NbPd7 (I4/mmm)
functional: HSE06
density of states within about 0.2 eV of the Fermi level: 0.315 states/eV per atom

ZrTiSiGe (Pm), (010) facet, 12.9 Å film
functional: vdW-DF3-opt2
density of states within about 0.2 eV of the Fermi level: 0.501 states/eV per atom

W3B (Cmcm)
functional: PBEsol
density of states within about 0.2 eV of the Fermi level: 0.529 states/eV per atom

MgLaIrSi2 (I-4m2)
functional: r2SCAN
density of states within about 0.2 eV of the Fermi level: 0.419 states/eV per atom

MgLa2Zn (Fm-3m), (110) surface, 10.7 Å film
functional: r2SCAN+D3(BJ)-ATM
density of states within about 0.2 eV of the Fermi level: 0.970 states/eV per atom

WIr2Ga (P4/mmm)
functional: HSE06
density of states within about 0.2 eV of the Fermi level: 0.239 states/eV per atom
mean Fermi velocity: 8.799 10⁵ m/s

ScZnSn (Pnma), (001) facet, 12.3 Å film
functional: r2SCAN
density of states within about 0.2 eV of the Fermi level: 0.505 states/eV per atom

Sc4AsSe4 (I4/m), (110) facet, 12.0 Å film
functional: vdW-DF-cx
density of states within about 0.2 eV of the Fermi level: 0.301 states/eV per atom

Pd2AsSe (P21/c), (001) surface, 11.4 Å film
functional: PBEsol
density of states within about 0.2 eV of the Fermi level: 0.488 states/eV per atom

VFeGa, (110)-oriented slab, about 10 Å thick, with In for the outermost Ga
functional: optB88-vdW
density of states within about 0.2 eV of the Fermi level: 0.821 states/eV per atom
spin polarisation near the Fermi level: -0.03 %
largest spin moment on one atom: 0.595 μB

SrYZn2Ga2 (P-3m1), (11-20) facet, 8.9 Å film
functional: r2SCAN
density of states within about 0.2 eV of the Fermi level: 0.571 states/eV per atom

MnCr2TaO8, (010)-oriented slab, about 10 Å thick (on the ordered crystal's own axes)
functional: HSE06
remark: not the ground state
density of states within about 0.2 eV of the Fermi level: 0.064 states/eV per atom
spin polarisation near the Fermi level: 100 %
largest spin moment on one atom: 3.074 μB